{"formula": "isolated slab with 5 metal-atom layers built from bulk P21/c HfO₂ in the (001) orientation", "case": "pristine surface", "xc": "HSE06 on r²SCAN+rVV10 geometries", "remark": "not checked against measurements", "E_surf (mean of both faces) [J m⁻²]": 1.61, "relative energy ΔE referenced to monoclinic P21/c bulk [meV per cation]": 528.9, "magnitude of the vacuum-level step across the film [eV]": 0.01}
{"formula": "a free-standing (100) film of 6 cation layers cut from monoclinic (P21/c) Hf0.5Zr0.5O2", "case": "Hf and Zr in alternate planes, with 2 NH3 taken up on each face per 27 Å² cell", "xc": "HSE06 on r²SCAN+rVV10 geometries", "remark": "not checked against measurements", "E_surf (mean of both faces, relative to the crystal and free NH3 at 0 K) [J m⁻²]": 0.60, "E_form from bulk monoclinic P21/c and free molecular NH₃ at 0 K [meV per cation]": 170.1, "total-energy change on adsorption per NH₃ added to the pristine slab (negative if stabilizing) [eV]": -0.958}
{"formula": "unsupported 5-cation-layer ZrO₂ (211) slab cleaved from the antipolar Pbca phase", "case": "8 adsorbed H₂O per face per 91 Å² surface unit cell, indices based on a 10.1 × 5.3 × 5.1 Å unit cell", "xc": "r²SCAN+rVV10", "remark": "this method missed its lab check", "E_surf (mean of both faces, relative to the crystal and free H2O at 0 K) [J m⁻²]": -0.28, "total-energy change on adsorption per H₂O added to the pristine slab (negative if stabilizing) [eV]": -1.252}